Simulation summary

Calculations on the elementary step CH₂CO* + * → CH₂C* + O* on Rh(211) with harmonic transition-state theory on r2SCAN+rVV10//rev-vdW-DF2 (remark: the same calculation in rev-vdW-DF2 missed its lab check on barriers; the slab's lower magnetic state isn't used) yield a base-10 logarithm of the forward reaction rate constant in s⁻¹ at 200 °C of 6.4, a base-10 logarithm of the forward reaction rate constant in s⁻¹ at 300 °C of 7.6, a base-10 logarithm of the forward reaction rate constant in s⁻¹ at 400 °C of 8.4, a log10 kb (s⁻¹ per site, unit coverages) at 300 °C of 4.7 and a log₁₀ of the surface reaction probability per collision from the gas phase at 300 °C of 0.0.
Calculations on the reaction Zr(CH3)* → Zr* + CH3* on Si-terminated ZrSi2(021) (axes c < a < b) with optB88-vdW//rev-vdW-DF2 (remark: the same calculation in rev-vdW-DF2 missed its lab check; an earlier saddle may be higher) yield an Ea from the adsorbed reactant of 0.21 eV.
With hybrid DFT (HSE06), we obtain for N-doped m-Hf₀.₅Zr₀.₅O₂ (P21/c), 9.38% of anion sites substituted, with 4.69% compensating O vacancies (zero pressure, one Hf₁₆Zr₁₆O₅₅N₆ SQS) (remark: not checked against measurements) a shortest cell edge in the pseudocubic setting of 5.169 Å, a median of the three pseudocubic lattice parameters of 5.172 Å and a longest pseudocubic lattice parameter of 5.308 Å.
With TASK on r2SCAN geometries, we obtain for antimony-doped Si₃Ge (P-4m2) with [Sb_Ge] = 1.5×10²¹ cm⁻³ (12.5% of that sublattice) (ordered alloy, periodically repeated neutral dopants, lattice constants fixed at the undoped r2SCAN values, no SOC) (remark: not checked against measurements; the sampled k-points may miss some valleys) a Fermi level referenced to the CBM in the charged, jellium-compensated undoped cell with as many conduction electrons of 0.622 eV.
Calculations on Cl in place of one Ti atom 1.3 Å below the Al-terminated Al3Ti(110) surface (Cl relaxes off the site) with rev-vdW-DF2 (remark: metastable, as the impurity lies lower away from the site) yield a z(Cl) − z(top atoms of clean surface) of 0.67 Å, a deviation of the chlorine atom from the regular lattice position of 2.37 Å, a distance between Cl and the closest Al atom of 2.35 Å, a net charge on chlorine (Bader partitioning) of -0.92 e and a Δr_max (host atoms) of 0.61 Å.
With r2SCAN-D4//PBE0-D3(BJ), we obtain for the gas-phase reaction GeH3(SiH3) → GeH2 + SiH4 (remark: not checked against measurements) a ΔH_rxn at 298 K of 181.9 kJ mol⁻¹.
Calculations on the Si interstitial in GeAsSe (space group #52) with r2SCAN+rVV10 (remark: the guest may have taken a host atom's site) yield a silicon Bader net charge at a total defect charge of 0 of 0.71 e.
Calculations on the gas-phase reaction Al(CH3)Cl2 → AlCl + CH3Cl with optB88-vdW//PBE0-D3(BJ) (remark: the same calculation in ωB97M-V missed its lab check on main-group barriers) yield a ΔH‡_298 (single step) of 376.9 kJ mol⁻¹.